Relaxed structures from a DFT study of these cases:
- a Si dangling bond (backed by three Si, a centre of the Pb family) with added F near the interface of HfO2/SiO2 on Si(110)
- a Si dangling bond (backed by three Si, a centre of the Pb family) near the interface of HfO2/SiO2 on Si(110)

They can include metastable forms and reference structures, such as a clean host or a free molecule. Learned potentials proposed many of the starting structures, and made any amorphous part.

A periodic cell (FH3Hf34O130Si122), relaxed in r2SCAN:
290
Lattice="10.8885 0 0 0 11.549 0 -0.6497 0.8591 35.8661" pbc="T T T"
Si 2.401 5.855 0.163
Si 2.545 9.869 0.246
Si 6.758 3.964 0.336
Si 8.019 6.002 0.265
Si 1.181 7.913 0.314
Si 6.71 7.977 0.254
Si 7.904 10.038 0.336
Si 6.498 0.378 0.523
Si 2.585 2.139 0.46
Si 8.101 2.052 0.509
Si 1.104 3.944 0.529
Si 1.229 0.231 0.552
Si 3.926 5.968 2.076
Si 5.305 7.913 2.179
Si 3.887 9.807 2.222
Si 5.356 4.074 2.267
Si 9.334 5.984 2.265
Si 10.724 7.919 2.28
Si 9.328 9.856 2.268
Si 5.183 0.211 2.405
Si 10.764 0.175 2.445
Si 9.434 2.103 2.412
Si 3.933 2.186 2.367
Si 10.693 4.06 2.438
Si 2.591 5.993 4.11
Si 6.661 4.079 4.223
Si 8.009 6.003 4.206
Si 1.189 7.899 4.208
Si 6.616 7.899 4.159
Si 2.568 9.802 4.198
Si 7.994 9.814 4.213
Si 1.246 0.193 4.3
Si 6.639 0.192 4.252
Si 7.986 2.125 4.258
Si 2.544 2.165 4.26
Si 1.206 4.095 4.3
Si 5.288 4.072 6.134
Si 3.913 5.988 6.093
Si 9.361 5.998 6.139
Si 5.279 7.901 6.096
Si 3.934 9.823 6.131
Si 9.359 9.821 6.148
Si 5.281 0.209 6.165
Si 10.724 0.202 6.16
Si 3.934 2.146 6.152
Si 9.368 2.138 6.18
Si 10.724 4.077 6.218
Si 10.743 7.904 6.154
Si 1.226 0.204 8.035
Si 7.989 6 8.045
Si 6.609 7.903 8.028
Si 6.631 0.217 8.094
Si 2.575 2.141 8.071
Si 8.003 2.142 8.112
Si 1.21 4.062 8.141
Si 6.641 4.064 8.063
Si 2.581 5.975 8.069
Si 1.23 7.915 8.069
Si 2.588 9.835 8.075
Si 7.975 9.821 8.072
Si 9.41 6.017 9.914
Si 10.696 11.738 9.876
Si 9.403 2.135 10.026
Si 3.896 2.154 10.02
Si 5.318 4.04 10.012
Si 3.923 5.943 10.032
Si -0.135 7.937 9.98
Si 5.254 7.898 9.956
Si 3.919 9.84 10.043
Si 9.347 9.829 9.989
Si 5.273 11.769 10.025
Si -0.171 4.091 10.067
Si 2.334 2.192 11.812
Si 6.857 4.033 11.825
Si 8.095 6.008 11.817
Si 6.704 7.887 11.787
Si 1.125 11.735 11.758
Si 1.259 7.889 11.882
Si 6.681 11.785 11.92
Si 8.126 2.074 12.01
Si 2.546 5.956 11.981
Si 8.041 9.829 11.968
Si 2.548 9.865 11.991
Si 1.015 4.097 12.122
Si 5.355 4.133 13.534
Si 5.113 0.514 13.639
Si 3.774 2.406 13.56
Si 5.391 8.011 13.69
Si -0.11 11.707 13.719
Si 4.049 6.037 13.805
Si 9.298 6.004 13.821
Si -0.044 7.781 13.797
Si 4.136 9.949 13.784
Si 9.513 9.677 13.86
Si 9.255 1.898 14.14
Si 10.459 3.998 14.168
O 1.262 11.836 14.685
H 8.311 6.227 14.914
O 6.392 8.277 14.963
F 5.72 1.042 15.051
O 3.233 2.829 15.095
O 5.596 3.986 15.203
O 0.873 7.802 15.197
O 3.476 5.51 15.294
O 8.797 9.276 15.302
O 8.301 1.468 15.432
O 3.918 9.747 15.414
O 0.281 4.24 15.668
Si 4.066 4.057 15.838
Si 7.305 9.187 15.934
O 6.873 10.745 16.047
Si 1.256 11.528 16.262
O 0.438 10.14 16.412
Si 7.592 0.556 16.604
Si 0.95 8.613 16.587
Si 3.468 9.931 16.933
O 0.485 1.145 17.008
O 2.695 11.359 16.967
Si -0.112 4.504 17.205
O 2.449 8.685 17.2
O 4.008 3.924 17.426
O 9.421 5.391 17.353
O 7.201 8.477 17.364
O 6.533 1.375 17.544
O 8.754 11.597 17.638
O -0.017 7.996 17.697
O 10.42 3.17 18.04
O 1.079 5.25 18.015
O 4.553 9.944 18.135
Si 0.469 1.921 18.403
O 7.063 5.87 18.643
Si 8.654 5.75 18.709
O 1.933 2.298 19.008
Si 6.518 1.782 19.117
O 8.994 7.324 19.168
Hf 6.859 7.923 19.194
Si 10.494 7.993 19.248
O 7.317 3.146 19.345
Hf 3.654 3.705 19.35
Hf 9.113 11.12 19.495
O -0.121 1.005 19.64
Si 1.262 5.539 19.623
O 4.78 7.901 19.668
Si 4.238 9.479 19.68
O 5.006 2.049 19.75
O 2.849 5.575 19.86
O 7.71 9.606 19.907
O 7.258 0.598 19.994
O 0.595 6.976 20.015
O 10.384 9.437 19.971
O 9.009 4.976 20.09
O 2.735 9.793 20.128
O 0.59 4.354 20.489
O 5.032 4.767 20.494
Hf 7.008 4.538 20.724
O 5.227 10.106 20.792
O 6.709 6.708 21.016
Hf 1.613 1.459 21.07
O 2.996 2.954 21.138
Hf 4.491 6.625 21.416
O 9.042 11.278 21.541
Hf 6.92 10.756 21.634
O 3.18 12.026 21.785
Hf 10.103 4.651 21.93
Hf 4.592 2.101 21.981
O 3.093 7.955 22.019
O 0.73 11.195 21.99
O 6.394 3.052 22.061
O 9.549 7.434 22.088
Hf 2.493 9.991 22.14
Hf 9.998 9.423 22.235
O 8.081 5.013 22.533
O 7.809 9.201 22.625
O 5.657 12.009 22.633
O 9.449 2.863 22.686
O 1.018 2.16 22.824
O 3.406 5.564 22.798
Hf 7.74 7.113 22.817
O 0.952 8.774 22.946
O 0.524 5.54 23.001
O 5.61 7.394 23.103
Hf 10.143 0.87 23.226
Hf 1.787 6.973 23.455
O 3.76 2.882 23.726
Hf 7.583 2.901 23.749
O 3.783 10.015 23.761
O 8.23 0.959 23.88
O 9.811 10.486 23.899
O 5.985 4.676 24.447
Hf 4.019 4.824 24.536
Hf 4.881 8.487 24.618
O 6.286 10.124 24.619
Hf 4.966 11.675 24.578
Hf 1.906 2.292 24.741
O 6.054 1.87 24.798
O 8.344 6.716 24.755
O 3.335 7.115 24.836
O 0.185 1.149 25.009
O 3.125 0.765 25.257
O 2.081 4.273 25.27
O 0.689 6.808 25.364
Hf 8.279 10.537 25.396
O 7.965 3.512 25.647
Hf 7.156 5.44 26.015
O 5.871 7.079 25.998
O 9.71 9.211 26.003
Hf 9.8 7.333 26.125
O 8.871 12.027 26.479
O 3.896 5.409 26.65
O 4.514 9.232 26.599
O 5.264 11.803 26.638
Hf 6.451 2.337 26.741
Hf 1.752 5.673 26.804
O 1.597 2.046 26.885
Hf -0.109 12.066 27.047
O 7.37 9.831 27.063
O 4.402 2.562 27.18
O 8.579 6.137 27.337
Hf 3.253 0.792 27.41
O 6.236 4.269 27.406
O 1.738 10.835 27.374
Hf 4.465 7.334 27.459
O 0.142 4.666 27.565
O 2.451 7.544 27.608
Hf 5.731 10.202 27.92
O -0.122 7.411 27.991
Hf 1.122 9.038 28.263
Hf 4.398 4.174 28.417
O 6.804 1.637 28.526
O -0.434 1.752 28.486
O 2.458 4.554 28.476
O -0.506 10.449 28.464
Hf 1.036 3.04 28.699
O 5.361 8.496 28.94
Hf 9.773 5.67 28.98
O 4.905 6.052 29.028
O 4.294 11.432 29.017
O 2.633 1.831 29.262
O 8.026 11.285 29.65
O 8.254 4.619 29.731
Si 9.493 10.625 29.818
Si 7.303 1.153 29.971
O 0.194 4.334 30.132
O 1.734 8.973 30.076
O 4.687 3.287 30.308
O 9.185 9.15 30.298
Hf 4.103 1.135 30.59
O 8.341 2.184 30.628
Hf 5.357 7.208 30.636
O 9.751 6.732 30.656
O 6.028 0.905 30.926
O -0.49 11.457 30.863
Si 8.172 3.735 31.074
O 7.224 7.512 31.052
Si 8.784 7.89 31.2
O 3.991 8.394 31.371
Si 2.396 8.478 31.487
O 0.424 2.295 31.625
Si 0.053 3.882 31.701
Si 5.189 4.036 31.71
O 4.821 5.583 31.709
O 6.787 3.892 31.885
O 1.8 7.022 31.883
Si -0.233 0.879 32.113
O 9.391 4.07 32.114
O 3.278 11.761 32.113
O 1.105 4.643 32.662
O 9.007 8.352 32.738
O 1.992 9.487 32.674
O 4.42 3.087 32.806
O 9.273 1.106 32.919
Si 2.269 11.011 33.131
O 0.843 11.761 33.102
Si 1.291 6.188 33.16
O -0.176 6.627 33.649
Si 9.588 7.689 34.069
Si 4.349 3.054 34.436
Si 8.963 1.157 34.495
O 2.277 6.408 34.454
O 2.748 10.944 34.693
O 8.136 2.495 34.908
O 2.804 3.068 34.913
O 5.111 4.407 34.936
O 8.425 6.895 34.867
H 5.152 8.812 34.932
O 8.189 11.333 34.901
O 5.028 1.688 35.002
O -0.627 8.84 34.989
O -0.505 1.278 35.218
H -0.494 4.627 35.259

A periodic cell (FH3Hf34O130Si122), relaxed in r2SCAN:
290
Lattice="10.8885 0 0 0 11.549 0 -0.6497 0.8591 35.8661" pbc="T T T"
Si 2.369 5.887 0.159
Si 7.989 6.04 0.227
Si 6.678 8.015 0.218
Si 2.515 9.905 0.224
Si 6.726 4.001 0.305
Si 1.154 7.948 0.299
Si 7.875 10.071 0.328
Si 2.554 2.176 0.442
Si 1.2 0.269 0.532
Si 6.472 0.411 0.518
Si 8.069 2.091 0.487
Si 1.069 3.978 0.516
Si 3.89 6.011 2.061
Si 5.269 7.956 2.138
Si 5.321 4.121 2.237
Si 9.292 6.024 2.239
Si 3.856 9.852 2.179
Si 3.9 2.233 2.347
Si 10.683 7.958 2.254
Si 9.291 9.898 2.256
Si 10.722 0.222 2.416
Si 5.145 0.257 2.388
Si 9.394 2.15 2.39
Si 10.654 4.104 2.42
Si 2.554 6.041 4.095
Si 6.574 7.949 4.117
Si 2.52 9.852 4.129
Si 6.593 0.249 4.236
Si 2.504 2.218 4.236
Si 7.936 2.183 4.228
Si 6.612 4.132 4.197
Si 7.963 6.052 4.181
Si 1.148 7.944 4.178
Si 7.946 9.867 4.192
Si 1.205 0.247 4.267
Si 1.167 4.147 4.28
Si 5.231 7.959 6.043
Si 3.886 9.882 6.037
Si 5.226 0.272 6.143
Si 10.664 0.273 6.114
Si 3.873 2.214 6.142
Si 9.317 2.206 6.144
Si 5.244 4.126 6.114
Si 3.871 6.043 6.081
Si 9.312 6.049 6.118
Si 10.689 7.953 6.113
Si 9.317 9.879 6.119
Si 10.681 4.139 6.192
Si 2.486 9.913 7.915
Si 1.157 0.292 7.982
Si 6.599 4.114 8.043
Si 7.939 6.052 8.029
Si 1.161 7.967 8.027
Si 6.579 7.957 7.957
Si 7.94 9.878 8.043
Si 6.597 0.276 8.06
Si 2.502 2.23 8.064
Si 7.974 2.198 8.089
Si 1.124 4.165 8.144
Si 2.534 6.048 8.061
Si 5.194 7.994 9.838
Si 3.844 9.904 9.798
Si 10.677 0.242 9.86
Si 10.68 7.969 9.943
Si 5.229 0.271 9.976
Si 3.855 2.21 9.995
Si 9.385 2.208 10.004
Si 5.265 4.107 9.985
Si 3.89 6.015 10.024
Si 9.214 6.139 10.003
Si 9.318 9.889 9.958
Si 10.615 4.211 10.084
Si 2.545 9.801 11.742
Si 1.14 11.736 11.732
Si 2.31 2.206 11.799
Si 6.774 4.174 11.814
Si 1.224 7.87 11.812
Si 6.365 8.309 11.824
Si 6.692 0.359 11.856
Si 7.783 6.288 11.909
Si 8.04 9.963 11.944
Si 8.073 2.225 11.953
Si 2.552 5.974 12.017
Si 0.991 4.125 12.086
Si 4.465 9.624 13.068
Si 5.085 11.864 13.533
Si 3.757 2.26 13.563
Si 5.308 4.043 13.552
Si -0.067 7.785 13.73
Si -0.138 11.787 13.676
Si 9.195 6.082 13.773
Si 9.552 9.728 13.832
Si 3.995 5.936 13.947
Si 9.18 1.946 14.068
Si 10.384 4.056 14.061
Si 4.967 8.046 14.615
O 1.176 0.518 14.682
O 6.59 8.335 14.765
F 5.576 0.691 15.024
H 8.4 6.267 15.02
O 3.28 2.594 15.138
O 0.843 7.675 15.142
O 5.593 3.853 15.21
O 8.901 9.311 15.303
O 8.246 1.453 15.365
O 3.384 5.261 15.361
O 0.247 4.337 15.523
Si 4.075 3.847 15.879
Si 7.413 9.155 15.919
O 3.084 10.667 16.001
Si 1.58 11.293 16.02
O 4.503 8.364 16.149
O 0.53 10.07 16.136
O 6.974 10.693 16.169
Si 0.859 8.535 16.507
Si 7.666 0.553 16.617
Si 3.582 9.412 16.919
Si -0.044 4.316 17.102
O 1.394 0.645 17.315
O 7.254 8.341 17.292
O 2.265 8.543 17.313
O 9.434 5.063 17.44
O 6.59 1.365 17.546
O 4.068 3.729 17.467
O -0.144 2.78 17.611
O -0.229 8.059 17.576
O 8.901 11.69 17.613
O 1.092 5.097 17.947
O 4.375 9.965 18.213
Si 0.78 1.69 18.345
Si 8.673 5.612 18.729
O 7.084 5.781 18.652
Si 6.566 1.756 19.125
O 2.052 2.316 19.131
O 9.006 7.206 19.15
Hf 6.9 7.858 19.151
Si 10.473 7.948 19.164
O 7.351 3.125 19.369
Hf 3.722 3.668 19.406
Si 1.282 5.466 19.535
Hf 9.19 11.102 19.466
O 0.03 0.913 19.593
O 4.819 7.891 19.701
Si 4.224 9.457 19.748
O 5.074 1.998 19.812
O 2.863 5.507 19.794
O 0.64 6.937 19.833
O 7.735 9.577 19.804
O 10.394 9.373 19.937
O 7.332 0.564 19.967
O 9.027 4.908 20.145
O 2.73 9.748 20.244
O 0.591 4.328 20.451
O 5.068 4.768 20.56
Hf 7.038 4.502 20.773
O 5.247 10.113 20.803
O 6.77 6.683 21.018
Hf 1.677 1.451 21.129
O 3.076 2.942 21.222
Hf 4.569 6.627 21.474
O 9.105 11.252 21.506
Hf 6.968 10.728 21.582
Hf 10.157 4.607 21.943
O 3.227 12.009 21.87
Hf 4.655 2.063 22.044
O 0.768 11.178 22.037
O 6.451 3.019 22.099
O 9.625 7.395 22.079
O 3.162 7.941 22.086
Hf 10.05 9.389 22.209
Hf 2.53 9.975 22.227
O 7.853 9.161 22.533
O 8.14 4.985 22.576
O 9.497 2.814 22.685
O 5.745 11.959 22.657
O 3.462 5.546 22.828
Hf 7.813 7.093 22.806
O 1.061 2.153 22.87
O 0.594 5.506 22.991
O 0.989 8.743 22.976
O 5.683 7.369 23.125
Hf 10.194 0.83 23.253
Hf 1.84 6.942 23.481
O 3.809 2.862 23.782
Hf 7.651 2.874 23.774
O 3.858 9.993 23.817
O 8.302 0.938 23.937
O 9.805 10.425 23.881
O 6.03 4.669 24.462
Hf 4.064 4.801 24.568
O 6.377 10.078 24.646
Hf 5.058 11.631 24.611
Hf 4.952 8.455 24.651
O 6.104 1.857 24.799
Hf 1.969 2.26 24.779
O 8.387 6.765 24.767
O 3.389 7.103 24.865
O 0.252 1.075 25.029
O 3.207 0.731 25.288
O 2.118 4.25 25.299
O 0.725 6.781 25.374
Hf 8.353 10.513 25.438
O 8.019 3.503 25.664
Hf 7.209 5.438 26.015
O 5.913 7.059 26.028
Hf 9.854 7.353 26.137
O 9.854 9.246 26.056
O 8.91 12.011 26.527
O 4.584 9.227 26.627
Hf 6.493 2.336 26.747
O 3.926 5.4 26.673
O 5.378 11.79 26.667
Hf 1.784 5.656 26.829
O 1.643 2.013 26.903
O 7.447 9.742 27.078
Hf -0.057 12.034 27.073
O 4.439 2.549 27.173
O 8.634 6.131 27.333
Hf 3.316 0.765 27.428
O 6.266 4.278 27.393
O 1.786 10.817 27.401
Hf 4.502 7.325 27.485
O 0.181 4.63 27.581
O 2.493 7.537 27.624
O -0.064 7.372 27.995
Hf 5.824 10.173 27.95
Hf 1.153 9.025 28.269
Hf 4.439 4.158 28.419
O -0.384 1.722 28.511
O 2.497 4.531 28.494
O -0.475 10.427 28.491
O 6.809 1.727 28.567
Hf 1.075 3.019 28.719
Hf 9.808 5.65 28.983
O 4.931 6.036 29.048
O 5.411 8.48 28.969
O 4.36 11.415 29.029
O 2.677 1.802 29.269
O 8.011 11.304 29.575
O 8.28 4.613 29.735
Si 9.462 10.608 29.799
Si 7.318 1.171 29.98
O 0.222 4.32 30.145
O 1.746 8.964 30.087
O 9.071 9.139 30.243
O 4.71 3.271 30.309
Hf 4.136 1.118 30.602
O 8.374 2.18 30.642
O 9.777 6.748 30.635
Hf 5.365 7.185 30.663
O -0.552 11.425 30.88
O 6.063 0.898 30.953
Si 8.187 3.734 31.079
O 7.233 7.436 31.102
Si 8.779 7.877 31.185
O 3.999 8.38 31.385
Si 2.404 8.464 31.498
O 0.415 2.275 31.625
Si 0.063 3.868 31.712
Si 5.197 4.021 31.712
O 4.813 5.563 31.726
O 6.797 3.886 31.882
O 1.802 7.008 31.882
Si -0.263 0.865 32.109
O 9.403 4.075 32.121
O 3.266 11.749 32.101
O 1.104 4.635 32.681
O 9.039 8.385 32.701
O 1.995 9.472 32.684
O 4.415 3.068 32.795
O 9.248 1.114 32.912
Si 2.253 11.006 33.12
O 0.817 11.735 33.084
Si 1.281 6.187 33.163
O -0.188 6.636 33.639
Si 9.582 7.713 34.045
Si 4.321 3.067 34.425
Si 8.938 1.189 34.485
O 2.26 6.426 34.457
O 2.73 10.968 34.68
O 8.398 6.938 34.83
O 8.104 2.527 34.889
O 2.775 3.094 34.894
O 5.081 4.427 34.908
H 5.133 8.861 34.888
O 8.172 11.366 34.904
O 4.995 1.705 34.999
O 10.248 8.868 34.963
O -0.522 1.33 35.188
H -0.53 4.662 35.247

A periodic cell (FH3Hf34O130Si122), relaxed in HSE06:
290
Lattice="10.8885 0 0 0 11.549 0 -0.6497 0.8591 35.8661" pbc="T T T"
Si 2.395 5.861 0.186
Si 8.018 6.008 0.3
Si 1.172 7.917 0.33
Si 6.711 7.984 0.275
Si 2.545 9.868 0.254
Si 7.9 10.049 0.35
Si 6.763 3.97 0.368
Si 6.499 0.392 0.538
Si 2.588 2.145 0.479
Si 8.107 2.057 0.53
Si 1.235 0.233 0.568
Si 1.107 3.948 0.555
Si 3.924 5.972 2.091
Si 5.302 7.917 2.193
Si 3.887 9.81 2.23
Si 5.35 4.078 2.285
Si 9.336 5.991 2.288
Si 10.719 7.929 2.294
Si 9.326 9.866 2.278
Si 5.18 0.216 2.415
Si 9.438 2.107 2.431
Si 3.931 2.188 2.387
Si 10.767 0.18 2.459
Si 10.692 4.066 2.458
Si 2.587 5.998 4.118
Si 6.659 4.083 4.235
Si 8.005 6.008 4.218
Si 1.187 7.905 4.215
Si 6.614 7.904 4.168
Si 2.567 9.806 4.203
Si 7.99 9.819 4.218
Si 1.246 0.196 4.311
Si 6.637 0.196 4.258
Si 7.982 2.129 4.267
Si 2.538 2.169 4.272
Si 1.205 4.1 4.314
Si 5.282 4.076 6.138
Si 3.911 5.991 6.095
Si 9.358 6.002 6.143
Si 5.274 7.905 6.099
Si 3.932 9.827 6.131
Si 9.355 9.823 6.149
Si 5.276 0.212 6.165
Si 10.718 0.205 6.163
Si 3.932 2.149 6.156
Si 9.364 2.141 6.184
Si 10.718 4.08 6.223
Si 10.738 7.908 6.154
Si 1.223 0.207 8.031
Si 7.982 6.002 8.041
Si 6.604 7.905 8.027
Si 6.628 0.22 8.088
Si 2.569 2.144 8.068
Si 7.997 2.144 8.111
Si 1.206 4.064 8.14
Si 6.637 4.066 8.061
Si 2.575 5.978 8.065
Si 1.227 7.918 8.064
Si 2.581 9.837 8.068
Si 7.969 9.824 8.067
Si 9.407 6.019 9.901
Si 5.245 7.899 9.948
Si 10.691 11.74 9.867
Si 9.4 2.137 10.018
Si 3.888 2.155 10.013
Si 5.308 4.042 10.002
Si 3.916 5.944 10.024
Si -0.14 7.939 9.969
Si 3.911 9.84 10.03
Si 9.344 9.831 9.976
Si 5.262 11.77 10.008
Si -0.177 4.093 10.06
Si 1.119 11.738 11.747
Si 2.327 2.196 11.802
Si 6.852 4.034 11.803
Si 8.085 6.008 11.794
Si 6.7 7.889 11.773
Si 1.253 7.888 11.867
Si 8.032 9.83 11.944
Si 6.673 11.783 11.893
Si 8.112 2.072 11.99
Si 2.539 5.955 11.969
Si 2.537 9.864 11.971
Si 1.008 4.099 12.109
Si 3.777 2.414 13.541
Si 5.353 4.139 13.512
Si 5.105 0.512 13.608
Si 5.386 8.016 13.672
Si -0.127 11.706 13.698
Si 4.05 6.039 13.785
Si 9.285 5.999 13.792
Si -0.063 7.777 13.772
Si 9.499 9.674 13.833
Si 4.123 9.947 13.755
Si 9.24 1.896 14.115
Si 10.443 3.995 14.141
O 1.235 11.845 14.669
H 8.302 6.217 14.889
F 5.723 1.021 15.015
O 6.37 8.291 14.954
O 3.244 2.838 15.073
O 5.599 3.995 15.176
O 0.84 7.789 15.177
O 3.486 5.515 15.273
O 8.775 9.272 15.266
O 8.302 1.467 15.416
O 3.894 9.739 15.38
O 0.245 4.234 15.645
Si 4.075 4.063 15.818
Si 7.295 9.19 15.92
O 6.881 10.749 16.051
Si 1.243 11.519 16.239
O 0.428 10.131 16.37
Si 7.599 0.562 16.595
Si 0.93 8.606 16.558
Si 3.448 9.914 16.9
O 2.682 11.342 16.936
O 0.486 1.125 17.008
Si -0.139 4.492 17.183
O 2.43 8.671 17.161
O 9.392 5.369 17.343
O 7.195 8.475 17.347
O 4.011 3.927 17.404
O 6.542 1.385 17.532
O 8.759 11.61 17.628
O -0.031 8.008 17.68
O 10.415 3.154 18.016
O 1.044 5.246 17.991
O 4.524 9.923 18.106
Si 0.47 1.916 18.39
O 7.053 5.875 18.639
Si 8.641 5.744 18.7
O 1.928 2.298 18.995
Si 6.523 1.788 19.103
O 8.987 7.319 19.146
Hf 6.857 7.927 19.177
Si 10.485 7.991 19.229
O 7.31 3.155 19.336
Hf 3.653 3.706 19.327
Hf 9.113 11.123 19.479
O -0.117 1.007 19.63
Si 1.241 5.529 19.595
O 5.013 2.052 19.737
O 4.779 7.907 19.663
Si 4.231 9.482 19.659
O 2.827 5.556 19.82
O 7.713 9.612 19.886
O 7.267 0.606 19.976
O 0.584 6.97 19.987
O 10.375 9.43 19.957
O 8.994 4.978 20.081
O 2.738 9.795 20.129
O 0.568 4.358 20.471
O 5.017 4.778 20.486
Hf 6.993 4.545 20.713
O 5.236 10.122 20.745
O 6.699 6.715 21.007
Hf 1.609 1.454 21.058
O 2.999 2.94 21.111
Hf 4.489 6.637 21.412
O 9.038 11.276 21.526
Hf 6.919 10.759 21.606
O 3.171 12.026 21.788
Hf 10.092 4.653 21.921
Hf 4.588 2.097 21.966
O 3.093 7.962 22.021
O 0.723 11.194 21.979
O 6.385 3.06 22.057
O 9.541 7.446 22.095
Hf 2.486 9.992 22.138
Hf 9.991 9.429 22.228
O 8.073 5.023 22.51
O 7.795 9.206 22.605
O 5.654 12.006 22.624
O 9.442 2.876 22.7
O 1.01 2.153 22.809
O 3.399 5.572 22.784
Hf 7.734 7.116 22.807
O 0.949 8.776 22.935
O 0.515 5.546 22.981
O 5.606 7.388 23.097
Hf 10.136 0.873 23.228
Hf 1.78 6.972 23.444
O 3.754 2.887 23.708
Hf 7.57 2.894 23.747
O 3.778 10.012 23.759
O 8.225 0.964 23.868
O 9.802 10.491 23.89
O 5.974 4.673 24.451
Hf 4.01 4.833 24.522
Hf 4.875 8.482 24.614
O 6.272 10.118 24.623
Hf 4.957 11.67 24.569
Hf 1.905 2.294 24.724
O 8.332 6.698 24.747
O 6.051 1.858 24.805
O 3.331 7.1 24.827
O 0.193 1.154 25
O 3.121 0.775 25.248
O 2.089 4.273 25.26
O 0.689 6.796 25.356
Hf 8.27 10.528 25.397
O 7.944 3.507 25.645
Hf 7.143 5.434 26.011
O 5.861 7.077 25.995
O 9.665 9.179 25.979
Hf 9.794 7.31 26.112
O 8.899 12.011 26.458
O 3.895 5.404 26.649
O 4.499 9.218 26.586
O 5.231 11.796 26.629
Hf 6.438 2.336 26.745
Hf 1.756 5.672 26.796
O 1.598 2.051 26.878
Hf -0.1 12.072 27.041
O 7.352 9.867 27.074
O 4.407 2.557 27.21
O 8.58 6.124 27.325
Hf 3.242 0.798 27.404
O 6.231 4.263 27.411
O 1.73 10.831 27.368
Hf 4.454 7.33 27.455
O 0.144 4.679 27.57
O 2.44 7.536 27.603
Hf 5.701 10.205 27.907
O -0.135 7.421 27.98
Hf 1.115 9.037 28.269
Hf 4.398 4.184 28.425
O 6.832 1.598 28.504
O -0.428 1.763 28.471
O 2.458 4.552 28.468
O -0.494 10.459 28.483
Hf 1.034 3.049 28.693
O 5.332 8.501 28.93
Hf 9.767 5.677 28.98
O 4.902 6.061 29.027
O 4.277 11.432 29.009
O 2.625 1.832 29.261
O 8.255 4.622 29.729
O 8.057 11.286 29.693
Si 9.529 10.65 29.851
Si 7.312 1.147 29.965
O 0.191 4.34 30.133
O 1.745 8.958 30.073
O 4.674 3.293 30.326
O 9.262 9.184 30.372
Hf 4.098 1.137 30.582
O 8.328 2.194 30.629
O 9.723 6.744 30.646
Hf 5.359 7.229 30.63
O 6.022 0.904 30.897
O -0.451 11.503 30.873
O 7.221 7.586 31.021
Si 8.169 3.743 31.07
Si 8.784 7.912 31.213
O 3.989 8.393 31.381
Si 2.397 8.49 31.494
O 0.429 2.324 31.655
Si 0.049 3.904 31.705
Si 5.191 4.05 31.719
O 4.841 5.598 31.701
O 6.787 3.901 31.879
O 1.789 7.051 31.919
Si -0.217 0.906 32.138
O 9.386 4.083 32.107
O 3.293 11.786 32.128
O 1.096 4.671 32.664
O 1.998 9.522 32.658
O 4.429 3.125 32.834
O 8.977 8.319 32.767
O 9.287 1.113 32.941
Si 2.283 11.033 33.139
O 0.864 11.792 33.119
Si 1.284 6.204 33.185
O -0.181 6.627 33.684
Si 9.576 7.68 34.098
Si 8.965 1.159 34.514
Si 4.358 3.079 34.461
O 2.267 6.417 34.478
O 2.746 10.937 34.703
O 8.15 2.499 34.937
O 2.817 3.087 34.943
O 8.422 6.891 34.906
H 5.163 8.813 34.949
O 8.177 11.343 34.913
O 5.036 1.712 35.021
O 5.119 4.425 34.968
O -0.634 8.835 35.008
O -0.508 1.26 35.244
H -0.488 4.632 35.285
